Computed values

formula & case & theory & remark & result \\
\hline
amorphous 3:2:1 indium-gallium-zinc oxide & O atom (bonded to 2 In, 1 Ga and 1 Zn; to 1 In, 1 Ga and 1 Zn without the defect; 2.43 Å from the defect) at interstitial H (charge -1; as H on metal; nearest metals In at 1.9 Å, In at 1.9 Å, Zn at 2.3 Å, In at 2.7 Å and Ga at 3.3 Å) & HSE06 on r2SCAN geometries & such values missed their lab check; a learned potential made the glass; usually not the lowest form at this charge & ¹⁷O C_Q -2.54 MHz \\
bare cubic TaN(100), distorted & C atom (bonded to H and 2 C, and to Ta of the surface; C-C 1.37 to 1.48 Å, C-surface Ta 2.82 Å; one of 4 alike) of intact adsorbed benzene, coverage 0.65 per nm² & r2SCAN+rVV10 & the thin slab distorts; the surface is metastable, as it has a lower form & d(C–H) 1.09 Å; height above the topmost non-hydrogen atom of the adsorbate-free surface 1.9 Å \\